InSbS (space group C2/m, #12), sheet, 2L by r2SCAN+D3(BJ) -> electron band mass 0.23 m_e
Fe6Mn2Co (space group R-3, #148) by PET-OMat-S (machine-learned potential) -> bulk modulus 165 GPa
NaO(11-20) surface (space group P6_3/mmc, #194), t_film = 3.7 Å by r2SCAN -> ionization potential (IP) 2.5 eV
Cs4Au3Ag (space group Pmm2, #25), copper-on-silver substitution, 1 out of 4 by r2SCAN -> substitutional energy 0.6 eV